r²SCAN ΔSCF on r²SCAN+rVV10 geometries run on hydroxylated anatase TiO₂ (001) facet with 4.7 singly coordinated OH groups per nm², surface Ti atom (bonded to 5 O, and to Cl of the adsorbate; 1.6 Å below the adsorbate-free surface's top heavy atom; one of 3 alike) beside intact adsorbed HfCl4, adsorbed at a surface density of 0.78 × 10¹⁴ per cm² (remark: its lab check passed, but had no case like this; the real surface's full reconstruction is left out; less sure for a transition metal in a compound) finished: core-level Ti 2p3/2 binding-energy shift (relative to the substrate's own line) = -0.18 eV, initial-state part of the Ti 2p3/2 shift (relative to the substrate's own line) = -0.24 eV, final-state (screening) part of the Ti 2p3/2 shift (relative to the substrate's own line) = 0.06 eV
r²SCAN ΔSCF on r²SCAN+rVV10 geometries run on bare (100) face of TiN, surface Ti atom (bonded to 5 N, and to Cl of the adsorbate; level with the adsorbate-free surface's top heavy atom; one of 3 alike) beside intact adsorbed GaCl3, adsorbed at a surface density of 0.86 × 10¹⁴ per cm² (remark: its lab check passed, but had no case like this; partly dissociated, with a bond stretched by over 18%; at best metastable, as a reacted form is lower) finished: core-level Ti 2p3/2 binding-energy shift (relative to the substrate's own line) = 0.29 eV, initial-state part of the Ti 2p3/2 shift (relative to the substrate's own line) = 0.39 eV, final-state (screening) part of the Ti 2p3/2 shift (relative to the substrate's own line) = -0.10 eV
r²SCAN ΔSCF on r²SCAN+rVV10 geometries run on Mo(110) (clean surface), Ti atom (in C4H12N2Ti; bonded to 2 N, and to 2 Mo of the surface) of the adsorbed product of the step Ti(NMe2)3* → Ti(NMe2)2* + NMe2* (earlier: Ti(NMe2)4 dissociates at its bond to NMe2), adsorbed at a surface density of 0.89 × 10¹⁴ per cm² (remark: not checked against measurements; the product may have lower forms; less sure for a transition metal in a compound) finished: core-level Ti 2p3/2 binding-energy shift (relative to Ti bonded to 4 N in gaseous Ti(NMe2)4, after adding the adsorbate-free surface's work function) = -2.18 eV, initial-state part of the Ti 2p3/2 shift (relative to Ti bonded to 4 N in gaseous Ti(NMe2)4, after adding the adsorbate-free surface's work function) = 1.24 eV, final-state (screening) part of the Ti 2p3/2 shift (relative to Ti bonded to 4 N in gaseous Ti(NMe2)4, after adding the adsorbate-free surface's work function) = -3.42 eV
r²SCAN ΔSCF on r²SCAN+rVV10 geometries run on Si(100)-(2×1):Cl with Cl–Si–Si–Cl dimers, Ti atom (in I3Ti; bonded to 3 I, and to Cl of the surface) of reacted TiI4 (split into ClI3Ti (with Cl from the slab, with no bond to the surface) and I (on Si)), adsorbed at a surface density of 0.85 × 10¹⁴ per cm² (remark: not checked against measurements; other products may be lower; less sure, as electrons probably drifted into a level that the hole pulls down; less sure for a transition metal in a compound) finished: core-level Ti 2p3/2 binding-energy shift (relative to Ti bonded to 4 I in gaseous titanium tetraiodide) = -0.65 eV, final-state (screening) part of the Ti 2p3/2 shift (relative to Ti bonded to 4 I in gaseous titanium tetraiodide) = -0.94 eV
RPBE ΔSCF on r²SCAN+rVV10 geometries run on bare, unpassivated (001) surface of the C54 polymorph of TiSi₂, surface Ti atom (bonded to H and 8 Si, and to C of the adsorbate; level with the adsorbate-free surface's top heavy atom; one of 2 alike) beside intact adsorbed Ta(NMe2)5, adsorbed at a surface density of 0.64 × 10¹⁴ per cm² (remark: its lab check passed, but had no case like this; the thin slab distorts; the surface is metastable, as it has a lower form; at best metastable, as a reacted form is lower) finished: core-level Ti 2p3/2 binding-energy shift (relative to the substrate's own line) = 0.43 eV
PBEsol ΔSCF on r²SCAN+rVV10 geometries run on amorphous SiO₂ surface with OH at an areal density of 4.1 nm⁻², Ti atom (in a molecule with no bond to the surface; bonded to 4 Br) of intact adsorbed TiBr4, adsorbed at a surface density of 0.69 × 10¹⁴ per cm² (remark: not checked against measurements; one small patch, and a learned potential made the glass; the surface is metastable, as it has a lower form; less sure for a transition metal in a compound) finished: core-level Ti 2p3/2 binding-energy shift (relative to Ti bonded to 4 Br in gaseous TiBr4) = -0.70 eV